DFT results

[r2SCAN+rVV10 with HSE06 band edges] GaF3(10-14)/cubic HfO2(110): VBM of the film relative to the substrate = -3.11 eV, CBM of the film relative to the substrate = -0.78 eV